PBEsol ΔSCF on r2SCAN geometries predicts that a Hf atom (bonded to 6 O at 2.00 to 2.31 Å and 1 F at 2.08 Å; bonded to the added F; 3.2 Å into the amorphous HfO2 from the electrode's outer plane) at interstitial F (2.5 Å into the amorphous HfO2 from the electrode's outer plane) in a stack of amorphous HfO2 sandwiched between TiN(001) electrodes with 5.2 additional O atoms/nm² (remark: atoms' shifts narrowly missed their lab check; one small model of the interface; the stack has a lower, rebuilt form; includes a wider rearrangement of the stack; atoms move off their sites; the frozen core made Hf's shifts 21% too large in test molecules) has a XPS binding-energy shift of Hf 4f from the same atom's defect-free value of 0.00 eV, an initial-state Hf 4f binding energy shift relative to the same atom in the defect-free structure of 0.01 eV and a final-state contribution to the Hf 4f core-level shift relative to the same atom without the defect of -0.01 eV.
r2SCAN ΔSCF predicts that interstitial Hf in m-hafnium oxide (charge +2, atom: Hf with 7 O at 2.05 to 2.26 Å, 4.2 Å from the defect) (remark: such values missed their lab check, which had only other elements; the frozen core may make Hf's shifts 10 to 20% too large; less sure, as charge may have moved towards the hole) has a Hf 4f core-electron binding energy shift (ΔCEBE) relative to the pristine lattice of 0.33 eV and a core-hole screening component of the hafnium 4f XPS chemical shift vs. the defect-free crystal of -0.20 eV.
HSE06 ΔSCF gives a Hf atom (bonded to 8 O at 2.02 to 2.52 Å; 2.3 Å from the defect's centre; 1.1 Å into the monoclinic HfO2 from the interface) at an O vacancy (charge +2; 1.8 Å into the monoclinic HfO2 from the interface) in a stack of m-HfO2(001)/a-SiO2 heterostructure (remark: atoms' shifts narrowly missed their lab check; one small model of the interface; atoms move off their sites; the frozen core made Hf's shifts 21% too large in test molecules) a Hf 4f core-electron binding energy (CEBE) minus its mean inside the monoclinic HfO2 without the defect of 1.59 eV.
r2SCAN ΔSCF predicts that a Hf atom (bonded to 4 O at 1.95 to 2.21 Å and 2 W at 2.87 to 3.38 Å; 2.7 Å into the amorphous HfO2 from the electrode's outer plane) in a stack of amorphous HfO2 between W(110) electrodes (remark: atoms' shifts narrowly missed their lab check; one small model of the interface; the stack has a lower, rebuilt form; a final state screened by an electron from the metal, up to 1 eV under the poorly screened one; the shift's zero is unsure by a few tenths of an eV; the frozen core made Hf's shifts 21% too large in test molecules) has a core-level shift (CLS) of Hf 4f from its mean binding energy in amorphous HfO2 between 3 and 5.5 Å from the metal of -1.18 eV.
PBEsol ΔSCF on HSE06 geometries predicts that a Hf atom (bonded to 6 O at 1.95 to 2.43 Å; 5.9 Å into the amorphous HfO2 from the interface) in a stack of a-HfO2/a-InGaZn4O7 stack (remark: atoms' shifts narrowly missed their lab check; one small model of the interface; the frozen core made Hf's shifts 21% too large in test molecules) has an EB − ⟨EB⟩ for Hf 4f (average taken inside the amorphous HfO2) of 0.28 eV, an initial-state contribution to the Hf 4f core-level shift relative to the mean line inside the amorphous HfO2 of 0.27 eV and a final-state (relaxation) component of the Hf 4f chemical shift referenced to the mean peak position inside the amorphous HfO2 of 0.01 eV.
HSE06 ΔSCF predicts that a Hf atom (bonded to 7 O at 2.08 to 2.29 Å; 4.8 Å into the amorphous HfO2 from the interface) in a stack of a-HfO2/a-InGa3Zn2O8 stack (remark: atoms' shifts narrowly missed their lab check; one small model of the interface; the frozen core made Hf's shifts 21% too large in test molecules) has an EB − ⟨EB⟩ for Hf 4f (average taken inside the amorphous HfO2) of -0.15 eV.
HSE06 ΔSCF gives a Hf atom (bonded to 5 O at 1.99 to 2.12 Å; 2.4 Å from the defect's centre; 0.4 Å into the amorphous HfO2 from the interface) at an O vacancy (charge 0; 1.9 Å into the amorphous Al2O3 from the interface) in a stack of a-HfO2/a-Al2O3 stack (remark: atoms' shifts narrowly missed their lab check; one small model of the interface; the frozen core made Hf's shifts 21% too large in test molecules) a Hf 4f core-electron binding energy shift (ΔCEBE), zeroed at the interior average of the amorphous HfO2 film without the defect of -0.26 eV.
PBEsol ΔSCF on r2SCAN geometries gives Hf on Si's site next to a vacancy of Si in alpha-quartz SiO2 (space group P3221) (charge 0, atom: Hf with 6 O at 1.89 to 2.77 Å, part of the defect) (remark: such values missed their lab check, which had only other elements; the frozen core may make Hf's shifts 10 to 20% too large) a ΔEB(Hf 4f) relative to Hf_Si (q = 0) of 0.38 eV.